We ran SevenNet-0 (machine-learned potential) on La3Al3TlSn2 [Cm] and found that its bulk modulus B0 is 51 GPa.
We ran PBEsol on monoclinic barium platinate [C2/m, no. 12] and found that its bulk modulus B0 is 84 GPa.
We ran PET-MAD-S 1.6+D3(BJ) (machine-learned potential) on In6GaAs3Sb4 [Cm] and found that its bulk modulus B0 is 49 GPa.
We ran MACE-MPA-0 (machine-learned potential) on MnCoPt6Pd2Ni2 [Pm] and found that its bulk modulus B0 is 206 GPa.